r2SCAN molecular dynamics predicts that one impact of a neutral 25 eV He atom on adsorbate-free W(100) (normal incidence, impact line 1.45 Å from a top W atom and 1.35 Å from another W atom 1.5 Å below the top, slab at 0 K) (remark: not checked against measurements; a longer run might end differently; one trajectory, not a mean) has a relaxed retained-He depth below the host's top atom, negative above it of 3.0 angstrom, a distance from the He that stays to the nearest W atom (after relaxing) of 1.83 Å and a broken-bond count in the slab among the atoms that remain, after relaxation of 0.00.